Formula & Symmetry & System & Method & Average DOS within approximately ±0.2 eV of the Fermi level [states/eV per atom] \\
\hline
SrNbS$_{3}$ & Pm$\bar{3}$m, No. 221 & - & HSE06 hybrid DFT & 0.225 \\
Hf$_{6}$NiGa$_{2}$ & P$\bar{6}$2m, No. 189 & [0001] axis strained uniaxially by -1% & DFT-LDA & 1.055 \\
Cu3AsTe4 & I-42m & +3% shear strain between [110] and [001] & HSE06 hybrid DFT & 0.134 \\
Zr4MoN4 & I4/m & - & MS-PBEl & 0.224 \\